DFT results

Task: estimate the r²SCAN result for Ba2Sb2Te5 (space group Pnma, orthorhombic).
Answer: D_calc 5.57 g/cc, energy above the convex hull of competing phases 56 meV atom⁻¹ and cohesive energy 3.24 eV/atom

Task: estimate the r²SCAN result for Nb3Mn (space group Pm-3n, cubic).
Answer: cell volume per atom 17.2 A^3/atom